* In15FeP16 (I-43m): r2SCAN+rVV10 maximum magnetic moment on an individual atom 3.49 μB, net magnetization 0.00 T, energy of the lowest non-ferromagnetic order relative to the ferromagnetic state -18 meV per magnetic atom
* SnPtS (Pca21): r2SCAN+rVV10 K0 132 GPa
* BeSn(BO3)2 (R-3): r2SCAN atomic volume 8.5 Å³ per atom
* HfAl2S4 (P63/mmc): r2SCAN+D4 atomic volume 20.2 Å³ per atom
* ReMo5Al4N12 (Amm2): PBEsol modulus of rigidity (G) 193 GPa, E-modulus 471 GPa
* TcScC2 (R3m): r2SCAN atomic volume 10.8 Å³ per atom
* FeSrN2 (P-1): r2SCAN+rVV10 K0 92 GPa
* CsTi2ZnSb5 (Cmmm): r2SCAN+rVV10 formation energy from the elements -0.37 eV per atom
* Nb29N49 (Cm): PBEsol modulus of rigidity (G) 75 GPa, E-modulus 201 GPa
* α-Mg2P2O7: r2SCAN STH binding energy 0.96 eV, energy of the self-trapped hole level above the valence band maximum 2.43 eV, energy level above the VBM of a hole self-trapped on O 2.43 eV
* Sr2B2N3I (P21): r2SCAN+rVV10 formation energy from the elements -1.37 eV per atom
* Ba8Ac2In5SbO20 (Pmmm): r2SCAN atomic volume 17.0 Å³ per atom
* ordered Ge0.5Si0.5O2 (P21): r2SCAN volumetric mass density 3.15 g cm⁻³, energy above the lowest-energy combination of other phases 45 meV atom⁻¹, cohesive energy (E_coh) 5.69 eV per atom
* ordered Sn0.25Ge0.75O2 (Immm): HSE06 calculated bandgap energy 3.28 eV
* NbInZn2N4 (I-42m): r2SCAN+rVV10 net magnetic moment μ 0.00 Bohr magnetons per atom
* Zr2YN (P-3m1): r2SCAN volumetric mass density 5.99 g cm⁻³, energy above the lowest-energy combination of other phases 106 meV atom⁻¹, cohesive energy (E_coh) 6.00 eV per atom, electronic density of states at the Fermi level N(EF) 0.42 per eV per atom